Y2Ti3MoO12 [P-1, triclinic] by r2SCAN, of the electrons alone, at long wavelengths → refractive index n 2.377, Δn 0.227
ScGa2AsO6 [P-3, trigonal] by r2SCAN+D4 → static dielectric constant κ 11.1
K2Ti5C3O4 [R-3m, rhombohedral] by DFT-r2SCAN → phonon-limited resistivity along the most conductive direction at 300 K 17.95 uOhm cm, maximum-to-minimum directional resistivity ratio 339.47, electrical resistivity due to phonon scattering at 77 K, calculated with Ziman's formula and the r2SCAN functional 1.40 uOhm cm, temperature coefficient of resistivity (TCR) due to electron-phonon scattering at 300 K, calculated with r2SCAN 0.477 % per K, Drude momentum relaxation time at T = 300 K calculated with r²SCAN 13.7 fs, r2SCAN plasma frequency 3.64 eV
MgCd2TeO6 [P21/c] by r2SCAN+rVV10 → m_e* 0.27 m_e
La2CoMnO6 [C2/m] by DFT-r2SCAN → calculated bandgap energy 0.69 eV
YScSe4 [P4mm, tetragonal] by DFT-r2SCAN → r2SCAN plasma frequency anisotropy ω_p,max − ω_p,min 6.31 eV
Li6Zr4S11 [P-1, triclinic] by DFT-r2SCAN → crystal density 3.20 g/cm3, crystal binding energy relative to isolated atoms 4.79 eV per atom
RbGa2Ge4Te2 [Cmmm, orthorhombic] by a learned potential, which relaxed it where DFT didn't → MLFF-relaxed volume 27.25 Å³ per atom, ML-potential formation energy at its own relaxed geometry -0.324 eV per atom, distance to the convex hull for the structure optimised solely with a machine-learnt potential 54 meV/atom